Calculated properties

Task: estimate the PBE result for MoWO6 in P4/mmm.
Answer: mean atomic volume 14 Å³ per atom